Calculated properties

crystal, symmetry, functional, remark, maximum zone-center phonon frequency (no LO-TO splitting) [cm⁻¹]
CdIn2O4 (cadmium indate), P-42m, PBEsol, without LO-TO splitting, 591